Relaxed structures from a DFT study of Mn on Zr's site in free-standing monolayer 1T-ZrSe2

They can include metastable forms and reference structures, such as a clean host or a free molecule. Learned potentials proposed many of the starting structures, and made any amorphous part.

A slab (MnSe128Zr63, charge +2, net moment 3 μB), relaxed in r2SCAN+rVV10:
192
Lattice="30.3431 0 0 -15.1715 26.2779 0 0 0 19" pbc="T T F"
Se 5.739 1.134 7.832
Se 3.851 4.405 7.833
Se 26.435 4.445 7.84
Se 17.066 20.672 7.841
Se 11.357 24.075 7.783
Se 1.78 1.03 7.864
Se 9.489 1.099 7.929
Se 20.84 1.124 7.942
Se 24.618 1.14 7.866
Se 28.567 1.064 7.87
Se 0.008 4.329 7.906
Se 7.663 4.425 7.892
Se 1.891 7.651 7.938
Se 5.696 7.67 7.933
Se 3.78 17.504 7.937
Se 7.583 17.499 7.926
Se 11.393 17.485 7.943
Se 13.297 20.75 7.867
Se 1.878 20.798 7.935
Se 5.674 20.794 7.904
Se 9.473 20.784 7.87
Se -11.421 24.121 7.905
Se -7.602 24.091 7.933
Se -0.013 24.093 7.948
Se 3.775 24.094 7.924
Se 7.565 24.089 7.869
Se 15.206 24.209 7.872
Se 13.278 1.109 7.961
Se 17.06 1.116 7.969
Se 11.42 4.401 7.963
Se 15.191 4.401 8.007
Se 18.966 4.408 8.016
Se 22.741 4.412 7.999
Se -1.923 7.654 7.983
Se 9.521 7.691 7.965
Se 13.306 7.683 8.019
Se 24.641 7.665 8.041
Se -3.815 10.938 8.03
Se -0.012 10.937 7.974
Se 3.787 10.939 7.957
Se 7.599 10.945 7.966
Se 11.407 10.956 8.01
Se -5.71 14.221 8.042
Se -1.913 14.22 7.996
Se 1.881 14.218 7.964
Se 5.688 14.219 7.953
Se 9.496 14.216 7.973
Se 13.3 14.221 8.018
Se -7.606 17.504 8.027
Se -3.813 17.509 7.995
Se -0.019 17.507 7.964
Se 15.192 17.488 8
Se 18.957 17.506 8.04
Se -9.506 20.784 7.979
Se -5.707 20.798 7.969
Se -1.917 20.797 7.96
Se -3.805 24.088 7.952
Se 17.084 7.681 8.059
Se 20.862 7.678 8.072
Se 22.747 10.944 8.073
Se 15.194 10.955 8.06
Se 18.973 10.954 8.091
Se 17.081 14.227 8.073
Se 20.852 14.226 8.072
Zr 28.238 3.364 9.208
Zr 17.032 22.773 9.211
Zr 3.868 0.098 9.313
Zr 2.019 3.302 9.314
Zr 13.262 22.994 9.329
Mn 15.108 26.243 9.263
Zr 11.372 26.266 9.328
Zr 5.765 3.329 9.418
Zr 11.35 19.714 9.437
Zr 9.473 22.988 9.407
Zr 7.576 26.25 9.436
Zr 7.632 0.005 9.491
Zr 11.402 0.004 9.509
Zr 9.516 3.303 9.495
Zr 24.564 3.259 9.54
Zr 0.007 6.544 9.488
Zr 3.821 6.607 9.495
Zr 7.619 6.59 9.497
Zr -1.879 9.858 9.548
Zr 1.895 9.85 9.519
Zr 5.705 9.873 9.515
Zr 3.789 13.138 9.521
Zr 7.585 13.148 9.53
Zr -1.898 16.423 9.55
Zr 1.892 16.422 9.517
Zr 5.68 16.419 9.502
Zr 9.47 16.426 9.508
Zr 15.105 19.643 9.541
Zr -7.574 19.721 9.544
Zr -3.789 19.708 9.546
Zr -0.004 19.706 9.515
Zr 3.782 19.702 9.487
Zr 7.568 19.702 9.465
Zr -9.501 23.013 9.485
Zr -5.694 22.993 9.513
Zr -1.9 22.99 9.515
Zr 1.888 22.987 9.499
Zr 5.675 22.981 9.464
Zr 0.007 26.273 9.524
Zr 3.789 26.266 9.505
Zr 13.284 3.29 9.55
Zr 17.057 3.282 9.571
Zr 20.822 3.28 9.555
Zr -3.814 6.631 9.596
Zr 11.401 6.582 9.552
Zr 15.179 6.573 9.604
Zr 18.961 6.573 9.63
Zr 22.743 6.57 9.632
Zr -5.703 9.873 9.62
Zr 9.492 9.86 9.554
Zr 13.282 9.859 9.606
Zr 17.067 9.853 9.647
Zr -7.584 13.14 9.641
Zr -3.787 13.141 9.585
Zr 0.001 13.143 9.551
Zr 11.371 13.131 9.575
Zr 15.173 13.134 9.63
Zr -9.473 16.402 9.616
Zr -5.685 16.427 9.584
Zr 13.253 16.393 9.557
Zr 17.061 16.41 9.633
Zr -11.336 19.659 9.593
Zr 20.853 9.853 9.662
Zr 18.958 13.133 9.663
Se 13.373 25.241 10.797
Se 3.874 2.237 10.94
Se 26.643 2.169 10.935
Se 15.2 21.988 10.937
Se 7.585 2.202 11.028
Se -1.872 5.31 10.999
Se 1.898 5.359 11.004
Se 5.701 5.467 11.03
Se 9.485 18.645 11.038
Se 3.803 21.898 11.049
Se 7.611 21.913 11.006
Se 11.413 21.948 10.962
Se -11.506 22 10.999
Se -9.582 25.242 11
Se 5.717 25.169 11.036
Se 9.542 25.188 10.962
Se 0.423 1.629 11.07
Se 22.775 2.132 11.083
Se 11.371 2.185 11.085
Se 15.17 2.171 11.115
Se 18.974 2.157 11.113
Se 24.678 5.425 11.125
Se 9.475 5.469 11.081
Se 13.264 5.464 11.135
Se 0.015 8.699 11.083
Se 3.792 8.726 11.078
Se 7.579 8.754 11.089
Se 11.365 8.754 11.137
Se -1.879 12.024 11.128
Se 1.903 12.02 11.094
Se 5.683 12.034 11.09
Se 9.466 12.052 11.12
Se -3.783 15.335 11.14
Se 0.007 15.327 11.105
Se 3.794 15.327 11.08
Se 7.578 15.34 11.081
Se 11.356 15.354 11.116
Se -5.698 18.639 11.124
Se -1.896 18.622 11.103
Se 1.901 18.617 11.073
Se 5.694 18.624 11.05
Se 13.235 18.658 11.084
Se 17.038 18.659 11.124
Se -7.631 21.942 11.078
Se -3.811 21.916 11.089
Se -0.002 21.9 11.076
Se -5.719 25.198 11.073
Se -1.909 25.182 11.085
Se 1.901 25.171 11.077
Se -13.549 25.831 11.069
Se 20.864 5.436 11.169
Se 17.063 5.451 11.166
Se -3.758 8.734 11.161
Se 18.963 8.747 11.213
Se 22.776 8.747 11.201
Se 15.161 8.752 11.185
Se -5.668 12.042 11.185
Se 17.057 12.049 11.214
Se 20.871 12.049 11.217
Se 13.254 12.051 11.168
Se -7.578 15.349 11.184
Se 15.141 15.35 11.171
Se 18.964 15.351 11.2
Se -9.486 18.656 11.158

A slab (MnSe72Zr35, charge +1, net moment 4 μB), relaxed in r2SCAN+rVV10:
108
Lattice="22.7573 0 0 -11.3786 19.7084 0 0 0 19" pbc="T T F"
Se 20.894 1.129 7.766
Se 18.814 4.502 7.842
Se 7.562 17.477 7.775
Se 11.424 17.554 7.831
Se 1.835 1.006 7.926
Se 5.751 1.113 7.916
Se 16.986 1.15 7.859
Se 5.675 14.195 7.92
Se 9.507 14.153 7.913
Se 3.767 17.506 7.907
Se 9.495 1.102 7.978
Se 13.253 1.121 7.967
Se 0.062 4.304 7.989
Se 3.825 4.35 7.952
Se 7.664 4.419 7.968
Se 11.411 4.415 8.016
Se 15.152 4.438 8.014
Se 1.892 7.615 8.019
Se 5.677 7.629 8.01
Se -1.911 7.65 8.046
Se 9.517 7.68 8.031
Se -0.008 10.917 8.025
Se 3.78 10.907 7.994
Se 7.592 10.905 7.989
Se -1.909 14.21 8.023
Se 1.875 14.201 7.977
Se 13.296 14.192 7.982
Se -7.572 17.529 7.962
Se -3.789 17.505 7.992
Se -0.01 17.507 7.976
Se 13.29 7.695 8.089
Se 17.049 7.697 8.085
Se -3.811 10.937 8.082
Se 11.414 10.947 8.056
Se 15.168 10.975 8.113
Se -5.71 14.211 8.065
Zr 20.628 3.345 9.145
Zr 19.013 0.023 9.236
Mn 11.335 19.615 9.244
Zr 9.496 16.469 9.33
Zr 3.879 0.027 9.427
Zr 13.231 16.338 9.372
Zr 5.7 16.426 9.441
Zr 7.649 0.001 9.544
Zr 1.995 3.199 9.48
Zr 5.73 3.287 9.489
Zr 16.975 3.268 9.532
Zr 3.795 13.123 9.527
Zr 7.581 13.168 9.491
Zr 1.905 16.408 9.518
Zr 0.039 19.697 9.533
Zr 3.827 19.676 9.471
Zr 9.493 3.292 9.559
Zr 13.244 3.278 9.57
Zr 0.003 6.498 9.575
Zr -3.806 6.621 9.641
Zr 3.811 6.561 9.592
Zr 7.598 6.564 9.574
Zr 11.392 6.583 9.628
Zr -1.875 9.845 9.604
Zr 1.893 9.815 9.58
Zr 9.467 9.842 9.592
Zr 5.696 9.86 9.554
Zr -3.774 13.146 9.613
Zr 0.014 13.126 9.585
Zr 11.328 13.124 9.599
Zr -5.683 16.44 9.564
Zr -1.888 16.416 9.562
Zr 15.16 6.58 9.665
Zr 13.264 9.872 9.682
Zr 17.058 9.867 9.668
Zr -7.563 13.146 9.693
Se 9.549 18.664 10.801
Se 19.07 2.16 10.9
Se -1.91 5.281 11.019
Se 7.622 15.381 10.988
Se 11.369 15.44 11.013
Se 5.781 18.639 10.952
Se 0.517 1.433 11.144
Se 15.202 2.143 11.097
Se 3.923 2.198 11.058
Se 7.615 2.182 11.098
Se 11.399 2.168 11.127
Se 1.881 5.335 11.105
Se 17.077 5.418 11.15
Se 5.709 5.45 11.115
Se 0.011 8.695 11.146
Se 3.796 8.721 11.14
Se 7.58 8.766 11.143
Se 1.917 12.026 11.122
Se 5.698 12.052 11.091
Se 9.449 12.089 11.13
Se 0.022 15.332 11.117
Se 3.834 15.341 11.051
Se -3.796 15.359 11.146
Se -7.683 15.458 11.112
Se -5.723 18.647 11.09
Se -1.888 18.616 11.116
Se 1.93 18.604 11.074
Se 13.267 5.448 11.185
Se 9.476 5.459 11.151
Se -3.773 8.744 11.208
Se 11.352 8.766 11.2
Se 15.174 8.764 11.234
Se -1.88 12.037 11.166
Se -5.683 12.08 11.226
Se 13.24 12.091 11.201
Se -9.55 19.047 11.175

A slab (MnSe72Zr35, charge +1, net moment 4 μB), relaxed in rev-vdW-DF2:
108
Lattice="22.6628 0 0 -11.3314 19.6266 0 0 0 19" pbc="T T F"
Se 5.633 1.073 7.915
Se 9.429 1.076 7.913
Se 13.226 1.078 7.903
Se 17.03 1.073 7.899
Se 0.007 4.348 7.914
Se 3.756 4.334 7.912
Se 18.916 4.337 7.902
Se 7.548 4.353 7.907
Se 11.332 4.356 7.901
Se 15.12 4.355 7.897
Se -1.881 7.623 7.92
Se 1.884 7.621 7.922
Se 5.654 7.624 7.914
Se 9.439 7.633 7.907
Se 13.221 7.634 7.906
Se 17.008 7.63 7.91
Se -3.772 10.905 7.926
Se 0.002 10.898 7.923
Se 3.779 10.9 7.92
Se 7.556 10.911 7.916
Se 11.336 10.911 7.914
Se 15.113 10.916 7.921
Se -5.671 14.182 7.937
Se -1.894 14.172 7.929
Se 1.889 14.169 7.92
Se 5.672 14.177 7.921
Se 9.452 14.2 7.916
Se 13.215 14.205 7.922
Se -7.555 17.442 7.929
Se -3.789 17.438 7.934
Se -0.001 17.435 7.919
Se 3.79 17.436 7.915
Se 7.568 17.442 7.913
Se 1.754 1.002 7.989
Se 20.912 1.007 7.975
Se 11.337 17.597 7.988
Zr -1.867 3.23 9.493
Zr 1.869 3.228 9.501
Zr 5.65 3.256 9.49
Zr 9.438 3.267 9.485
Zr 13.224 3.264 9.476
Zr 17.012 3.258 9.475
Zr -3.761 6.523 9.49
Zr 0.009 6.518 9.508
Zr 3.777 6.524 9.499
Zr 7.557 6.535 9.487
Zr 11.34 6.538 9.485
Zr 15.12 6.534 9.482
Zr -1.89 9.803 9.507
Zr 1.885 9.802 9.505
Zr 5.664 9.81 9.498
Zr 9.442 9.813 9.491
Zr 13.218 9.815 9.493
Zr 16.996 9.806 9.501
Zr -7.554 13.091 9.511
Zr -3.775 13.081 9.517
Zr 0.006 13.079 9.508
Zr 3.786 13.082 9.503
Zr 7.568 13.092 9.502
Zr 11.339 13.098 9.497
Zr -9.462 16.385 9.513
Zr -5.681 16.36 9.529
Zr -1.895 16.351 9.513
Zr 1.892 16.353 9.501
Zr 5.679 16.357 9.506
Zr 9.463 16.385 9.503
Zr -7.582 19.62 9.509
Zr -3.781 19.622 9.504
Zr 0.008 19.622 9.492
Zr 3.799 19.622 9.484
Zr 7.6 19.619 9.493
Mn 11.328 19.623 9.503
Se -0.002 2.025 11.02
Se -9.582 18.616 11.022
Se 9.572 18.611 11.021
Se 3.775 2.176 11.088
Se 7.551 2.18 11.075
Se 11.338 2.181 11.066
Se 15.121 2.177 11.06
Se 18.894 2.173 11.073
Se -1.885 5.418 11.081
Se 1.882 5.417 11.087
Se 5.663 5.441 11.074
Se 9.442 5.446 11.069
Se 13.223 5.444 11.064
Se 17.001 5.436 11.064
Se -3.775 8.704 11.081
Se 0.004 8.711 11.087
Se 3.782 8.708 11.081
Se 7.56 8.716 11.075
Se 11.334 8.717 11.073
Se 15.11 8.712 11.075
Se -5.675 11.991 11.091
Se -1.887 11.986 11.092
Se 1.892 11.989 11.087
Se 5.674 11.993 11.082
Se 9.446 11.996 11.079
Se 13.213 11.993 11.083
Se -7.577 15.281 11.103
Se -3.775 15.264 11.1
Se 0.007 15.264 11.088
Se 3.786 15.265 11.084
Se 7.578 15.282 11.088
Se 11.331 15.269 11.092
Se -5.694 18.546 11.1
Se -1.893 18.542 11.084
Se 1.899 18.54 11.073
Se 5.692 18.545 11.079

A slab (MnSe128Zr63, charge +1, net moment 4 μB), relaxed in r2SCAN+rVV10:
192
Lattice="30.3431 0 0 -15.1715 26.2779 0 0 0 19" pbc="T T F"
Se 5.66 1.08 7.924
Se 9.47 1.083 7.931
Se 13.272 1.087 7.933
Se 17.073 1.088 7.934
Se 20.876 1.086 7.933
Se 24.685 1.082 7.925
Se 0.001 4.37 7.929
Se 3.77 4.354 7.92
Se 7.579 4.37 7.919
Se 11.377 4.372 7.923
Se 15.174 4.374 7.928
Se 18.97 4.374 7.929
Se 22.766 4.373 7.926
Se 26.575 4.356 7.924
Se -1.89 7.653 7.94
Se 1.89 7.652 7.935
Se 5.677 7.652 7.923
Se 9.479 7.659 7.919
Se 13.277 7.661 7.923
Se 17.072 7.662 7.928
Se 20.867 7.662 7.931
Se 24.667 7.655 7.935
Se -3.788 10.944 7.943
Se -0.001 10.942 7.94
Se 3.788 10.943 7.932
Se 7.582 10.945 7.924
Se 11.379 10.948 7.922
Se 15.175 10.949 7.926
Se 18.97 10.95 7.934
Se 22.764 10.947 7.94
Se -5.687 14.233 7.947
Se -1.896 14.231 7.945
Se 1.894 14.231 7.939
Se 5.688 14.233 7.931
Se 9.483 14.238 7.926
Se 13.278 14.237 7.925
Se 17.073 14.237 7.932
Se 20.865 14.238 7.942
Se -7.586 17.522 7.949
Se -3.794 17.518 7.95
Se -0.001 17.516 7.945
Se 3.793 17.519 7.939
Se 7.588 17.524 7.934
Se 11.383 17.533 7.929
Se 15.175 17.526 7.927
Se 18.967 17.532 7.94
Se -9.485 20.81 7.949
Se -1.899 20.8 7.947
Se 1.898 20.8 7.943
Se 5.695 20.804 7.94
Se 9.49 20.812 7.939
Se 13.285 20.832 7.926
Se 17.064 20.832 7.93
Se -11.382 24.087 7.936
Se -7.596 24.082 7.946
Se -3.798 24.081 7.943
Se 0 24.082 7.941
Se 3.8 24.083 7.94
Se 7.599 24.085 7.941
Se 11.386 24.088 7.933
Se 1.769 1.017 7.994
Se 28.577 1.017 7.994
Se -5.694 20.802 7.95
Se 15.174 24.233 7.996
Mn 0.001 -0.003 9.498
Zr 7.57 -0.002 9.499
Zr 18.972 -0.003 9.5
Zr 22.776 -0.002 9.499
Zr 26.589 -0.002 9.497
Zr -1.878 3.249 9.495
Zr 1.878 3.249 9.494
Zr 5.672 3.272 9.481
Zr 9.473 3.279 9.486
Zr 13.273 3.281 9.493
Zr 17.072 3.281 9.495
Zr 20.871 3.28 9.492
Zr 24.671 3.272 9.485
Zr 0.001 6.547 9.507
Zr -3.783 6.552 9.498
Zr 3.785 6.552 9.491
Zr 7.58 6.56 9.482
Zr 11.376 6.565 9.485
Zr 15.173 6.566 9.49
Zr 18.969 6.565 9.494
Zr 22.765 6.56 9.493
Zr -5.685 9.847 9.505
Zr -1.893 9.842 9.508
Zr 1.895 9.842 9.502
Zr 5.687 9.846 9.49
Zr 9.481 9.849 9.485
Zr 20.864 9.85 9.501
Zr 13.275 9.852 9.487
Zr 17.07 9.852 9.494
Zr -7.585 13.137 9.509
Zr -3.791 13.133 9.511
Zr 0.001 13.132 9.508
Zr 3.794 13.133 9.499
Zr 7.587 13.136 9.491
Zr 11.381 13.139 9.489
Zr 15.173 13.141 9.492
Zr 18.965 13.14 9.502
Zr -9.484 16.427 9.51
Zr -5.69 16.423 9.515
Zr -1.896 16.421 9.513
Zr 1.899 16.42 9.507
Zr 5.693 16.423 9.499
Zr 9.487 16.427 9.494
Zr 13.279 16.431 9.489
Zr 17.067 16.431 9.496
Zr -11.386 19.721 9.506
Zr -7.591 19.713 9.518
Zr -3.795 19.708 9.516
Zr 0.001 19.707 9.511
Zr 3.798 19.708 9.507
Zr 7.594 19.713 9.505
Zr 11.389 19.721 9.497
Zr 15.173 19.726 9.489
Zr -13.293 23.024 9.501
Zr -9.498 23.001 9.517
Zr -5.697 22.993 9.515
Zr -1.898 22.991 9.509
Zr 1.901 22.991 9.506
Zr 5.7 22.993 9.507
Zr 9.5 23.001 9.511
Zr 13.295 23.024 9.499
Zr -11.416 26.275 9.499
Zr -3.798 26.275 9.501
Zr 0.001 26.275 9.501
Se 0.001 2.039 10.998
Se 5.685 5.463 11.049
Se -13.402 25.256 11.002
Se 13.405 25.255 11.001
Se 3.788 2.186 11.061
Se 7.574 2.19 11.054
Se 11.372 2.191 11.058
Se 15.172 2.19 11.061
Se 18.972 2.189 11.061
Se 22.772 2.187 11.057
Se 26.558 2.184 11.062
Se -1.887 5.439 11.069
Se 1.892 5.441 11.066
Se 9.477 5.47 11.05
Se 13.272 5.473 11.055
Se 17.069 5.472 11.059
Se 20.867 5.468 11.059
Se 24.662 5.46 11.057
Se -3.788 8.739 11.068
Se 0.004 8.746 11.07
Se 3.795 8.74 11.058
Se 22.76 8.749 11.065
Se 7.586 8.75 11.051
Se 11.377 8.755 11.051
Se 15.17 8.757 11.056
Se 18.965 8.754 11.062
Se -5.689 12.034 11.073
Se -1.894 12.035 11.074
Se 1.901 12.035 11.067
Se 5.693 12.035 11.058
Se 9.484 12.04 11.053
Se 13.275 12.042 11.055
Se 17.065 12.042 11.061
Se 20.859 12.039 11.069
Se -7.59 15.327 11.077
Se -3.792 15.324 11.078
Se 0.004 15.323 11.074
Se 3.799 15.323 11.066
Se 7.593 15.326 11.06
Se 11.383 15.33 11.055
Se 15.17 15.332 11.059
Se 18.958 15.331 11.068
Se -9.495 18.621 11.076
Se -5.693 18.613 11.081
Se -1.895 18.612 11.078
Se 1.901 18.611 11.073
Se 5.697 18.611 11.068
Se 9.496 18.619 11.063
Se 13.281 18.621 11.057
Se 17.061 18.622 11.062
Se -11.403 21.92 11.077
Se -7.593 21.903 11.081
Se -3.795 21.9 11.078
Se 0.003 21.899 11.074
Se 3.799 21.898 11.071
Se 7.596 21.9 11.072
Se 11.404 21.917 11.071
Se 15.172 21.903 11.066
Se -9.512 25.193 11.074
Se -5.703 25.19 11.069
Se -1.899 25.186 11.069
Se 1.902 25.185 11.068
Se 5.705 25.187 11.066
Se 9.515 25.19 11.071
